LAK on r²SCAN geometries predicts that an O atom (bonded to 2 Ga and 1 Zn; 3.70 Å from the defect) at interstitial H (charge +1; as a hydroxyl; nearest metals Ga at 2.4 Å, In at 2.6 Å, Zn at 2.7 Å, Zn at 2.7 Å and Ga at 2.9 Å) in amorphous InGaZnO₄ generated with a cooling rate of 3 K/ps (remark: such values missed their lab check; a learned potential made the glass) has a nuclear quadrupole coupling constant C_Q of ¹⁷O of 5.48 MHz.